First-principles data

- HfGe2TiO8 (space group C2/m, no. 12), +1% biaxial strain in the (010) plane: GLLB-SC effective mass of electrons 0.56 m_0
- ScTaO4 (space group P-1): DFT (PBEsol) effective mass of electrons 1.46 m_0